DFT results

Ca5O4(OH)2 (space group P-3m1) by HSE06 -> computed E_g 5.64 eV
BaYTl2 (space group P4/mmm) by r2SCAN -> computed E_g 0.00 eV
BaSnF6 (space group R-3) by HSE06 -> computed E_g 7.87 eV
Ni5Ir (space group C2/m) by r2SCAN -> theoretical density 11.90 g/cc, E_compound − E_competing phases 15 meV/atom, atomisation energy per atom 5.06 eV atom⁻¹, electronic DOS g(E_F) 1.11 per eV per atom
SrCd2As2 (space group P-3m1) by a fit to the RPA's screening (on r2SCAN's bands) -> screening wavenumber 1.21 Å⁻¹
Y5ScN6 (space group C2/m) by r2SCAN -> total magnetic moment per atom 0.00 μ_B/atom
Ba2SrY2Cu2PtO10 (space group C2/m) by r2SCAN+U+rVV10 -> maximum on-site magnetic moment 0.64 μ_B, magnetic polarization J 0.00 T, ferromagnetic stabilization energy relative to the lowest competing magnetic order -3 meV per magnetic atom
MnAl3 (space group P-6m2), (21-32) face by r2SCAN -> E_surf 1.29 J/m^2
wurtzite-stannite Cu2CdGeS4 (space group Pmn21) by r2SCAN -> G 30 GPa, Young's modulus (Y) 79 GPa
scheelite-type ZrGeO4 by r2SCAN, quasi-harmonic to first order -> coefficient of linear thermal expansion parallel to c at 300 K from DFT with the r2SCAN functional 7.4 ppm/°C
In5SnSb3Te (space group P1) by r2SCAN+rVV10 -> theoretical density 5.60 g/cc, E_compound − E_competing phases 10 meV/atom, atomisation energy per atom 2.96 eV atom⁻¹
Hf2TiC3 (space group P-3m1) by r2SCAN+DMFT at 600 K with a fixed double counting -> DMFT magnetic-ion character of the band-edge states (lesser of the two edge values, 0 if there is no gap or a broad band defines it) 0.00 %
YSc3O6 (space group P21/m) by r2SCAN -> bulk elastic modulus 182 GPa
BaSrNI (space group R-3m) by HSE06 -> computed smallest valence-to-conduction band separation at the same k-point 2.36 eV, computed band gap including spin-orbit coupling 2.35 eV
Fe3NiSi (space group P213) by r2SCAN -> theoretical density 7.31 g/cc, E_compound − E_competing phases 4 meV/atom, atomisation energy per atom 4.92 eV atom⁻¹, electronic DOS g(E_F) 0.71 per eV per atom
K3AlF6 (space group Fm-3m) by r2SCAN+rVV10 -> G 17 GPa, Young's modulus (Y) 45 GPa
μ-Nb6Fe7 (space group R-3m) by r2SCAN -> maximum on-site magnetic moment 2.72 μ_B, magnetic polarization J 0.00 T, spin polarization ratio at the Fermi energy (absolute value) 0.00 %, ferromagnetic stabilization energy relative to the lowest competing magnetic order -21 meV per magnetic atom
CaAg4Ga2 (space group P42/mnm) by r2SCAN -> mean atomic volume 19.4 Å^3/atom
NaPt6Ge4 (space group P-6m2), wavelength: 633, thickness: 10 by r2SCAN -> CIELAB b* -1, chroma in the L*a*b* color space 6, solar absorptance of a flat surface 44 %, luminous transmittance in daylight (10 nm film) 29 %, hyperbolic window width ΔE 0.00 eV, difference in %R between polarizations (λ = 633 nm) 8 points
Pd3S8 (space group P-1) by r2SCAN -> formation energy -0.22 eV atom⁻¹
α'-Sr2SiO4 by r2SCAN -> mean atomic volume 13.9 Å^3/atom
NaTl2ScF6 (space group Fm-3m), (100) face by r2SCAN -> E_surf 0.35 J/m^2
CdInSbTe (space group R3m) by QSGW with the vertex -> QP energy gap at the vertex-corrected QSGW level 0.90 eV, minimum vertical gap E_g,dir at the vertex-corrected QSGW level 0.90 eV
YPd2Al (space group P63/mmc) by r2SCAN -> theoretical density 7.30 g/cc, E_compound − E_competing phases -9 meV/atom, atomisation energy per atom 4.94 eV atom⁻¹, electronic DOS g(E_F) 0.54 per eV per atom
Th5Si6 (space group Cmmm) by PBEsol -> formation energy -0.71 eV atom⁻¹
Hf2ZrN4 (space group Cmcm) by HSE06 -> computed smallest valence-to-conduction band separation at the same k-point 0.97 eV
AlZrN2 (space group R-3m) by r2SCAN -> theoretical density 5.92 g/cc, E_compound − E_competing phases 337 meV/atom, atomisation energy per atom 6.17 eV atom⁻¹, electronic DOS g(E_F) 0.24 per eV per atom
SrLaAu3 (space group Cmcm) by r2SCAN -> theoretical density 10.27 g/cc, E_compound − E_competing phases 44 meV/atom, atomisation energy per atom 4.01 eV atom⁻¹, electronic DOS g(E_F) 0.72 per eV per atom
KLiZrS3 (space group Cmcm) by HSE06 -> mean atomic volume 22.1 Å^3/atom
SrNi2(AsO4)2 (space group R-3), (0001) surface by r2SCAN+U -> E_vac − E_VBM 5.78 eV
AgAlCr4S8 (space group F-43m) by HSE06 -> mean atomic volume 18.4 Å^3/atom
HfMn4Ni15 (space group P4/mmm), (102) face by r2SCAN -> E_surf 2.55 J/m^2